{"compound": "Ni2MgF6", "space_group": "P4_2/mnm", "method": "r2SCAN+U", "bulk modulus B_0 [GPa]": 118}
{"compound": "Sr2CuSe2O6Cl2", "space_group": "P2_1/c", "method": "DFT-r2SCAN", "bulk modulus B_0 [GPa]": 55}
{"compound": "Zr5Te4", "space_group": "I4/m", "method": "r2SCAN+rVV10", "bulk modulus B_0 [GPa]": 76}
{"compound": "W3CuY4Sr8O24", "space_group": "P-1", "method": "r2SCAN+U+rVV10", "bulk modulus B_0 [GPa]": 134}
{"compound": "Re2Sc2B2C", "space_group": "C2/m", "method": "DFT-r2SCAN", "bulk modulus B_0 [GPa]": 220}
{"compound": "cubic potassium hexabromotellurate", "method": "r2SCAN+rVV10", "bulk modulus B_0 [GPa]": 17}
{"compound": "Pt2Ni5", "space_group": "C2/m", "method": "DFT-r2SCAN", "bulk modulus B_0 [GPa]": 225}
{"compound": "VNiO4", "space_group": "C2/c", "method": "DFT-r2SCAN", "bulk modulus B_0 [GPa]": 98}
{"compound": "PdMg5", "space_group": "P-62m", "method": "DFT-r2SCAN", "bulk modulus B_0 [GPa]": 56}
{"compound": "Ir2Ni3", "space_group": "R-3m", "method": "DFT-r2SCAN", "bulk modulus B_0 [GPa]": 261}
{"compound": "C15 Ir2Y", "space_group": "Fd-3m", "method": "DFT-PBEsol", "bulk modulus B_0 [GPa]": 219}
{"compound": "GaNi2O4", "space_group": "Fd-3m", "method": "DFT-r2SCAN", "bulk modulus B_0 [GPa]": 215}